Calculated properties

W by r2SCAN => heat of formation 0.0 eV per atom
Ni₂MnSe₄ [C2/m, monoclinic] by r2SCAN+rVV10 => heat of formation -0.5 eV per atom